Computed values

## Mg3Cu2AgIn3 (P-62m)
r2SCAN results
reflectance (450 nm): 82 %
reflectance (550 nm): 80 %
reflectance (633 nm): 76 %
reflectance (650 nm): 75 %

## Co3Ni2Pd2 (C2/m)
r2SCAN results
energy of formation: 0.0 eV/atom

## Ca6Si5N2 (Pmmn, No. 59)
r2SCAN results
permittivity at 633 nm (ε1): 11
permittivity at 633 nm (ε2): 6.2

## AgZn2BO4 (I-42m)
r2SCAN results
shear modulus: 48.8 GPa
Young's modulus: 133 GPa
Poisson ratio: 0.37
density: 6.27 g/cm³
hydrostatic bulk modulus: 158 GPa
universal anisotropy index: 0.73

## C8H8OS (P21/c, No. 14)
r2SCAN+rVV10 results
mean electron mass: 6.80 m_e

## Tl3PaU3S8 (R-3m, No. 166)
r2SCAN+rVV10 shifted to the HSE06 gap results
refractive index at long wavelengths: 3.29
electronic permittivity: 10.8
refractive index at 589 nm: 2.05
birefringence at long wavelengths: 0.924
birefringence at 589 nm: 0.867
onset of direct absorption at 1 per μm: 0.83 eV

## dicalcium ferrite (Pnma, No. 62)
r2SCAN+U results
hole mass (along a): 0.45 m_e
hole mass (along c): 0.62 m_e

## Zr2Se (Pnnm, No. 58)
r2SCAN results
remark: metallic, and in good metals electrons carry most of the heat
bulk over shear modulus: 2.09
longitudinal sound speed: 5.36 km/s
transverse sound speed: 2.90 km/s
mean sound speed: 3.23 km/s
Debye temperature: 353 K
minimum lattice thermal conductivity: 0.84 W/(m K)